DFT results

[PBE] Ag2 Cd1 Ge1 (Fm-3m): average volume per atom = 19 A^3/atom